Computed values

[HSE06+SOC] Sb2SiTe4 in R-3m: S (undoped, τ ∝ 1/DOS, 900 K) = 32 μV K⁻¹
[HSE06+SOC] trigonal Ga3InN4 in P3m1: S (undoped, τ ∝ 1/DOS, 900 K) = -1013 μV K⁻¹
[r²SCAN+SOC] orthorhombic Os3MgB4 in Cmcm (remark: The undoped crystal's own electrons and holes change the coefficient by 10 μV/K or more up to 10²¹ per cm³ at 300 K, up to 10²¹ at 600 K and up to 10²¹ at 900 K, and the second set's often at heavier doping and lower temperature too. Those values, of which some even have their sign reversed, hang on the overlap, and on giving electrons and holes the same relaxation time. r2SCAN can close a real gap. HSE06 gives these bands no gap): S (undoped, τ ∝ 1/DOS, 300 K) = -3 μV K⁻¹, S (undoped, τ ∝ 1/DOS, 600 K) = -6 μV K⁻¹, S (undoped, τ ∝ 1/DOS, 900 K) = -8 μV K⁻¹
[HSE06+SOC] hexagonal Ba3CoC3N3 in P63/m: S (undoped, τ ∝ 1/DOS, 600 K) = -855 μV K⁻¹, S (undoped, τ ∝ 1/DOS, 900 K) = -516 μV K⁻¹
[HSE06+SOC] tetragonal CuZrSiAs in P4/nmm: S (undoped, τ ∝ 1/DOS, 300 K) = 1 μV K⁻¹, S (undoped, τ ∝ 1/DOS, 600 K) = 2 μV K⁻¹, S (undoped, τ ∝ 1/DOS, 900 K) = 4 μV K⁻¹
[r²SCAN+SOC] hexagonal SnCuLa3Se7 in P63: S (undoped, τ ∝ 1/DOS, 900 K) = -295 μV K⁻¹
[r²SCAN+SOC] tetragonal Rh5Sc2SiB2 in P4/mbm (remark: The undoped crystal's own electrons and holes change the coefficient by 10 μV/K or more up to 10²¹ per cm³ at 300 K, up to 10²¹ at 600 K and up to 10²¹ at 900 K, and the second set's often at heavier doping and lower temperature too. Those values, of which some even have their sign reversed, hang on the overlap, and on giving electrons and holes the same relaxation time. r2SCAN can close a real gap. HSE06 gives these bands no gap): S (undoped, τ ∝ 1/DOS, 300 K) = -6 μV K⁻¹
[HSE06+SOC] monoclinic InTeSe3 in P21/m: S (undoped, τ ∝ 1/DOS, 300 K) = -4 μV K⁻¹